* AlHI2* → AlHI* + I*, Al/Cu-terminated θ-CuAl2(101): harmonic transition-state theory on optB88-vdW//rev-vdW-DF2 (remark: the same calculation in rev-vdW-DF2 missed its lab check on barriers) log10 of the forward rate constant in s⁻¹ (200 °C) 12.3, log10 of the forward rate constant in s⁻¹ (300 °C) 12.3, log10 of the forward rate constant in s⁻¹ (400 °C) 12.3, log10 of the backward rate constant in s⁻¹ (300 °C, per site at unit coverages) 11.8, log10 of the reaction probability per collision from the gas (300 °C) 0.0
* polar o-HfO2 co-doped on the cation sublattice with Sc (6.25%) and V (6.25%), zero pressure, one Hf28Sc2V2O64 SQS: r2SCAN meta-GGA mean static permittivity (at fixed strain) 27.8, static permittivity along the long axis a (at fixed strain) 22.5, static permittivity along b (at fixed strain) 30.4, static permittivity along the polar axis c (at fixed strain) 30.6
* tetragonal TiSrO3 (I4/mcm, tetragonal), Rh-on-Ti substitution (Rh(Ti)), spin state with total moment 1 μB for defect charge 0 and 0 μB for defect charge -1: HISS (remark: depends on the cell's size; may include a distortion of the host itself; such values missed their lab check) emission width at 0 K (electron capture at charge 0) 0.52 eV
* hydrogen-terminated silicon (110) with one hydrogen atom on each outermost silicon atom, O atom (bonded to Ru; one of 2 alike) of intact adsorbed RuO4, adsorbed at an areal density of 0.80/nm²: r2SCAN on r2SCAN+rVV10 geometries (remark: at best metastable, as a reacted form is lower; a bond of the surface opens; less sure, as electrons probably drifted into a level that the hole pulls down) Bader charge of O (with the core hole, counting its charge) -0.46 e, adsorbate's gain of Bader electrons with the core hole (which overstates the charge transfer) 0.68
* YF3(010) with one added YF3 unit, reaction Y* + F* + Sn(acac)2(g) → Y(acac)* + SnF(acac)(g) at the added Y atom (originally bonded to 6 F), 1.66 nm² cell: rev-vdW-DF2//r2SCAN+rVV10 (remark: not checked against measurements) reaction energy of the ligand's uptake -0.59 eV
* 3C-SiC (F-43m, cubic), Cu-on-Si substitution (Cu(Si)), q = -1, S = 2/2, without phonon–carrier scattering, n_def = 1×10²⁰ cm⁻³: r2SCAN + T-matrix and Boltzmann transport (remark: this method missed its lab check on dopants that give free carriers; the defect's scattering is probably a little low; leaves out scattering by the defect's spin or reorientation; may not be converged in the phonon mesh; rough, as its electronic state depends on the k-points; sensitive to a small gap between the defect's levels) lattice thermal conductivity at 200 K 165 W/(m K), lattice thermal conductivity at 400 K 118 W/(m K), lattice thermal conductivity at 600 K 91.7 W/(m K)
* Co_6/SiO2(101) (α-cristobalite, 2.4 OSiMe3 nm⁻², 2.4 OH nm⁻²), most favorable adsorption geometry found, cluster unreacted with the surface: HSE06+D3(BJ)//r2SCAN+rVV10 (remark: the same calculation in r2SCAN+rVV10 missed its lab check; may include a change of the surface itself; an atom lies within the surface; includes the cost of raising sunken adatoms to the surface; rests on an intact structure that is metastable against reacting with the surface) binding energy per atom against isolated adatoms (positive if bound) 1.14 eV
* Al(CH3)2 adsorbed on Al-terminated Al3Ti(110) precovered with 3.6 CH3CH(CH3)O per nm², 1.4 nm² cell: rev-vdW-DF2 (remark: the layer rearranges into a higher form than its reference, and a lower one may exist; an adsorbed state may be short-lived) net Bader charge on the adsorbate 0.28 e, work function change on adsorption 0.30 eV, highest harmonic wavenumber of the adsorbate 3003 cm-1
* monoclinic HfO2, Li–Sr defect pair (Li(i)–Sr(Hf)), charge 0, spin 1/2, about C1 symmetry, nucleus: Hf with 7 O at 2.02 to 2.21 Å, 2.2 Å from the atom with the most spin: HSE06 hybrid DFT (remark: this charge is never the stable one) net spin on the atom (in its Voronoi cell) -0.004 electrons, net d spin on the atom (in its PAW sphere) -0.004 electrons
* reaction NiCp(NO)* → Ni(Cp)* + NO* on Ni/Si-terminated NiSi(111) precovered with 1.9 (Cp) per nm², lateral cell area: 1.54 nm²: harmonic transition-state theory on rev-vdW-DF2 (remark: this method missed its lab check on clean surfaces' barriers; may be too fast, as any rise to the separated fragments isn't counted) log10 of the forward rate constant in s⁻¹ (200 °C) 7.8, log10 of the forward rate constant in s⁻¹ (300 °C) 8.6, log10 of the forward rate constant in s⁻¹ (400 °C) 9.2, log10 of the reaction probability per collision from the gas (300 °C, if the layer doesn't block it) 0.0
* amorphous Ga-Zn oxide (Ga:Zn = 1:1), Ga atom (bonded to 4 O; 3.99 Å from the defect) at interstitial H (charge -1; as H on metal; nearest metals Ga at 1.5 Å, Zn at 2.1 Å, Ga at 2.7 Å, Zn at 2.9 Å and Ga at 3.1 Å): r2SCAN meta-GGA (remark: such values missed their lab check; a learned potential made the glass; usually not the lowest form at this charge; includes a lasting rearrangement of the glass) quadrupole coupling C_Q of ⁷¹Ga 10.8 MHz, field-gradient asymmetry η 0.51
* In-Ga-O in the amorphous phase (In:Ga at. ratio 2:1), In atom (bonded to 6 O at 2.10 to 2.56 Å), melt-quench model no. 3, without defects: HSE06 on r2SCAN geometries (remark: such values missed their lab check, which had only other elements; a learned potential made the glass) quadrupole coupling C_Q of ¹¹⁵In 96 MHz
* CoSi2(111) (Si-terminated)/WC-type TaN(0001) (N-terminated) CSL interface with Mg in place of Co, 1 solute per 0.86 nm², 7:12 surface unit cell match, twist angle 10.9°, TaN strain -2.2% and -2.2%: r2SCAN meta-GGA (remark: not checked against measurements; an idealized interface, with no sites tried inside the TaN; may depend strongly on the coverage; a lower structure may exist; the clean interface may be only metastable; the conductor would break within itself first; the fracture surfaces are metastable) free-surface segregation energy from its most stable form, off the lattice sites beside an empty Co site, in bulk CoSi2 (negative if bound) (solute on the TaN fracture surface) -4.58 eV
* hexagonal La2O3 (P-3m1, trigonal), Ti-on-La substitution (Ti(La)), total spin moment of 1 μB in the 0 charge state and 0 μB in the -1 charge state, with a metastable structure in the 0 charge state: DD-r2SCAN (remark: the spin is unsure; a lower electronic state was found) mass-weighted displacement ΔQ between the charge states (0/-1) 7.01 amu^½ Å, largest displacement of an atom between the charge states (0/-1) 0.68 Å
* gaseous trimethylamine (NMe3), C atom (bonded to 3 H and N; one of 3 alike), isolated molecule: all-electron r2SCAN ΔSCF on r2SCAN+rVV10 geometries core-level C 1s binding-energy shift (relative to C bonded to 4 H in gaseous CH4) 0.42 eV
* lone Cr ad-atom directly on TiC(100), with no layer in between: RPBE (remark: the same calculation in r2SCAN+rVV10 missed its lab check on metal adatoms) adsorption energy from the free atom (negative if bound) -1.599 eV
* ligand redistribution RhF6(g) + SiH(CH3)3(g) → RhHF5(g) + SiF(CH3)3(g): r2SCAN-D4//ωB97X-D3(BJ) (remark: not checked against measurements; a species has a lower, rearranged form) reaction enthalpy at 298 K -174.5 kJ/mol
* wurtzite AlN (P63mc), Ge on Al's site next to Ti on Al's site, charge +1, spin 1/2, about Cs symmetry, nucleus: Ti with 4 N at 1.95 to 2.11 Å, part of the defect and with the most spin: r2SCAN on HSE06 geometries (remark: transition-metal guests' couplings missed their lab check; the orbital term is left out, and may be large; in a test radical the isotropic part was over 25% off the all-electron value) axial ⁴⁷Ti hyperfine coupling b (A∥ = a + 2b) 14.2 MHz
* amorphous In-Ga oxide (In:Ga = 3:1), nearest metal to an H on metal at an O vacancy holding one H (charge +1): HSE06 ΔSCF on r2SCAN geometries (remark: not checked against measurements; a learned potential made the glass; some sites aren't minima in HSE06; some sites include a lasting rearrangement of the glass) scatter (1σ) of the core-level Ga 2p binding-energy shift (over 10 sites where that is Ga) 0.22 eV
* NH2/NH-terminated β-Si3N4(0001) (6.0 NH2/nm², 6.0 NH/nm²), etch step (*N)2SiF2 + HCl(g) + H2O(g) → (*N)SiClF2 + *NH + H2O(g) (HCl breaking the Si-N back bond, with H2O as the proton's relay; once the site has reacted with 1 HF; the site also has a dative bond to *NH2), 1.50 nm² slab model: RPBE//r2SCAN+rVV10 (remark: not checked against measurements) reaction energy (from the separated reactants to the separated products) 0.43 eV
* cyclo[CCHCHCHCHCH]* → cyclo[CCCHCHCHCH]* + H* on Ir(100): r2SCAN+rVV10//rev-vdW-DF2 (remark: not checked against measurements) reaction energy (each species adsorbed separately) -0.36 eV
* 2-electron reduction of aqueous [AsO2(C2O4)(OH)]²⁻, with uptake of 2 H⁺, to [AsO(C2O4)(OH)]²⁻ and H2O, ligand, in any protonation state: oxalate: r2SCAN-D4/SMD//B3LYP-D4 with no outer waters (remark: the same calculation in ωB97M-V/SMD missed its lab check; the method's mean absolute error on like measurements is 0.26 V) standard reduction potential vs SHE 0.37 V
* H3PO4-mediated cleavage of the Si–N bond in the Si-rich SiN_x cluster Si(SiH3)2(NH2)–NHSiH3 in aqueous solution, 3 additional explicit water molecules, 1 M etchant, associative mechanism: ωB97M-V/C-PCM//B3LYP-D4 (remark: this method missed its lab check; no saddle was found, so a constrained structure stands in for it) Gibbs energy of the first transition state relative to the separated reactants (Si-O forms, 25 °C) 27.7 kJ/mol, Gibbs energy of the third transition state relative to the separated reactants (Si-N breaks, 25 °C) -6.8 kJ/mol
* hydroxyl-terminated wurtzite ZnO(0001) with bridging OH at a surface density of 5.6 nm⁻², surface O atom (bonded to H and 2 Zn; accepting an H bond from O; 0.2 Å above the adsorbate-free surface's top heavy atom) beside intact adsorbed ClF3, adsorbed at an areal density of 0.92/nm²: HSE06 ΔSCF on r2SCAN+rVV10 geometries (remark: its lab check passed, but had no case like this; the slab has an unscreened polarization field; partly dissociated, with a bond stretched by over 18%; the slab's own field lowers the top's lines by roughly 0.2 eV against the substrate's; at best metastable, as a reacted form is lower; a bond of the surface opens) core-level O 1s binding energy (from the vacuum level of the adsorbate-free surface, calibrated to one measured line) 534.78 eV, core-level O 1s binding-energy shift (relative to the substrate's own line) 1.67 eV